Computed values

With r²SCAN+SOC, we obtain for Hf6ScInN2 (Amm2) (remark: doubtful: it includes the strain energy of another functional's geometry) an energy of mixing from Hf3InN and Hf3ScN in the Cmcm structure of 24.82 meV/atom.